Computed values

* rhombohedral Co<sub>4</sub>AlGe<sub>3</sub> (R3), (2-1-13)-oriented surface: r²SCAN surface energy 1.53 J/m2
* monoclinic Co<sub>3</sub>NiPd<sub>2</sub> (Pm), (111)-oriented surface: r²SCAN surface energy 1.98 J/m2
* cubic Sc<sub>2</sub>GeS<sub>4</sub> (Fd-3m): r²SCAN volume 22.5 Å³/atom
* tetragonal Os<sub>5</sub>Ga<sub>2</sub>Si<sub>6</sub> (I4<sub>1</sub>22), (105)-oriented surface: r²SCAN+rVV10 (remark: perhaps lowered by a distortion) surface energy 2.23 J/m2
* orthorhombic Ba<sub>2</sub>AgO<sub>3</sub> (Pbcm): r²SCAN net moment 0.00 μB/atom
* monoclinic LuHf<sub>2</sub>(CN<sub>2</sub>)N<sub>3</sub> (C2/m): r²SCAN energy of formation -1.34 eV/atom
* MgPtGa2 (Cmcm), (112) surface: r²SCAN surface energy 1.05 J/m2
* monoclinic Sr<sub>9</sub>YV<sub>6</sub>O<sub>26</sub> (Pm): r²SCAN+U bulk modulus 80 GPa
* monoclinic Rb<sub>2</sub>ZrSb<sub>2</sub>Te<sub>6</sub> (C2/m): r²SCAN+rVV10 density 5.03 g/cm³, energy above competing phases -7 meV/atom, cohesive energy 3.30 eV/atom
* orthorhombic ScAl<sub>3</sub>C<sub>3</sub> (Pnma): GW (G₀W₀@r²SCAN) calculated band gap 1.04 eV
* trigonal V<sub>2</sub>CdC (P-3m1): r²SCAN energy of formation -0.39 eV/atom
* triclinic K<sub>5</sub>AgPb<sub>3</sub>I<sub>12</sub> (P1): HSEsol calculated least direct gap 3.53 eV, density 4.23 g/cm³, energy above competing phases 21 meV/atom